{"formula": "Si: the Si(001) surface with 1 B, 1 Cl and 3 H added, and 1 Si removed, structure b30f52", "xc": "PBEsol", "energy relative to the starting structure [eV]": -0.39}